Computed values

## Tm2O2S in P-3m1, neutral O vacancy, O-rich
DFT (r2SCAN) results
E_form: 6.98 eV

## Cu2ZnSn0.75Ge0.25S4 in I-4, substitutionally disordered alloy
DFT (r2SCAN) results
average volume per atom: 19.5 Å³/atom

## monoclinic BaP3 in C2/m, Ge dopant on a P site, site 4i at 0.41 0 0.02
r2SCAN+rVV10 with HSE06 band edges results
number of unpaired electrons in the +1 charge state: 0.00
number of unpaired electrons in the 0 charge state: 1
number of unpaired electrons in the -1 charge state: 0.00

## triclinic Ba3Ge2B6O16 in P-1, (011) facet, outermost layer half a layer of Ba, subsurface B, from the bulk band edges
hybrid DFT (HSE06) results
electron affinity: -0.20 eV